First-principles data

We ran r2SCAN+rVV10 on a 6-atom Fe cluster on bare TiN(100) (lowest heaped or upright form) and found that its shortest Fe-Fe distance within the cluster is 2.33 Å, its shortest distance to a surface N atom is 1.89 Å, its net Bader charge on the cluster is 0.15 e, its net Hirshfeld spin moment on the cluster is 18.1 μB and its adhesion energy against the free cluster frozen in this shape (positive if bound) is 8.30 eV.
We ran r2SCAN+rVV10 on Fe2 cluster adsorbed on the clean (-111) surface of monoclinic HfO2 (lowest-energy flat-lying configuration) and found that its shortest Fe-Fe distance within the cluster is 2.28 Å, its shortest distance to a surface O atom is 2.02 Å, its net Bader charge on the cluster is 0.45 e, its net Hirshfeld spin moment on the cluster is 6.3 μB and its adhesion energy against the free cluster frozen in this shape (positive if bound) is 3.36 eV.